| Compound | Symmetry | Functional | Lowest optical phonon at the zone centre (negative if imaginary) [cm⁻¹] |
|---|---|---|---|
| Ru2VO6 | Cmmm | GGA-PBEsol | 45.42 |
| Y2ScInN | P4/mmm | PET-OMat-S (machine-learned potential) | 109.6 |